First-principles data

With ωB97M-V//ωB97X-D3(BJ), we obtain for the gas-phase dissociation PdH⁻ → Pd + H⁻ (remark: not checked against measurements) a D(0 K) of 2.38 eV.

With ωB97M-V//ωB97X-D3(BJ), we obtain for SiF3I⁻(g) → SiF2I(g) + F⁻(g) (remark: not checked against measurements) a D(0 K) of 4.14 eV.

With ωB97M-V//ωB97X-D3(BJ), we obtain for the gas-phase dissociation ZrCl4(PMe3)⁺ → ZrCl3(PMe3)⁺ + Cl (remark: not checked against measurements) a D(0 K) of 2.14 eV.

With ωB97M-V//ωB97X-D3(BJ), we obtain for the gas-phase dissociation RhCp(CO)2⁺ → RhCp(CO)⁺ + CO (remark: not checked against measurements; far from the other functionals) a D(0 K) of 1.59 eV.

With ωB97M-V//ωB97X-D3(BJ), we obtain for the gas-phase dissociation GaMe2(SiCl3)⁺ → GaMe2 + SiCl3⁺ (remark: not checked against measurements) a D(0 K) of 2.38 eV.

With ωB97M-V//ωB97X-D3(BJ), we obtain for the gas-phase dissociation RuCpCl(CO)2⁺ → RuCpCl(CO)⁺ + CO (remark: not checked against measurements) a D(0 K) of 1.38 eV.

Calculations on the gas-phase dissociation MoCl5(NHMe2)⁻ → MoCl4(NHMe2)⁻ + Cl with ωB97M-V//ωB97X-D3(BJ) (remark: not checked against measurements; far from the other functionals) yield a D(0 K) of 2.88 eV.

Calculations on the gas-phase dissociation GeMe(NH2)2⁻ → GeMe(NH2) + NH2⁻ with ωB97M-V//ωB97X-D3(BJ) (remark: not checked against measurements) yield a D(0 K) of 2.55 eV.